DFT results

formula	space group	method	resistivity of a square wire of width 8 nm at room temperature [μΩ·cm]
BaRh2Si2	I4/mmm	PBEsol	26.7
tetragonal Sc$_{2}$MgRu	P4/mmm, #123	PBEsol	16.2
tetragonal NaPd$_{2}$Si$_{2}$	I4/mmm, #139	PBEsol	28.6
orthorhombic Th$_{2}$Be$_{2}$AlSi	Imm2, #44	PBEsol	45.4